Q: What does GGA-PBEsol give for Sn substituting for Hf (next to 4 C and 2 N) in Hf4C3N [Pm-3m] (1 in 16) (remark: doubtful)?
A: The ΔE_sub is 6.0 eV.